Calculated properties

CuSrAsF in P4/nmm, #129 was studied in r2SCAN, where its electronic DOS in a window of about ±0.2 eV centered on the Fermi energy equals 0.356 states/eV per atom.